Computed values

1. zinc-blende gallium(III) phosphide in F-43m, No. 216, pair made of Te incorporated on the P sublattice and a H interstitial, charge +1, spin 1/2, about Cs symmetry, nucleus: H with 1 P at 1.50 Å, part of the defect, 4.13 Å from the atom with the most spin: HSE06 (remark: this charge is never the stable one) ¹H A-tensor principal component of least magnitude 401 MHz, intermediate-magnitude principal value of the ¹H hyperfine tensor 401 MHz, ¹H HFC Azz (principal value of largest magnitude) 403 MHz
2. diamond cubic silicon in Fd-3m, No. 227, pair made of a substitutional Ag atom and a H interstitial, charge 0, spin 1, about C3v symmetry, nucleus: H with 1 Si at 1.49 Å and 1 Ag at 1.96 Å, part of the defect, 3.16 Å from the atom with the most spin: HSE06 (remark: not fully relaxed) ¹H A-tensor principal component of least magnitude -0.45 MHz, intermediate-magnitude principal value of the ¹H hyperfine tensor -0.45 MHz, ¹H HFC Azz (principal value of largest magnitude) 1.29 MHz
3. α-aluminum oxide in R-3c, No. 167, pair made of Ga incorporated on the Al sublattice and a H interstitial, charge 0, spin 1/2, about C3 symmetry, nucleus: H with 1 Ga at 1.86 Å, 1 Al at 1.96 Å and 6 O at 2.02 to 2.07 Å, part of the defect and with the most spin: HSE06 (remark: this charge is never the stable one) ¹H A-tensor principal component of least magnitude 1374 MHz, intermediate-magnitude principal value of the ¹H hyperfine tensor 1374 MHz, ¹H HFC Azz (principal value of largest magnitude) 1398 MHz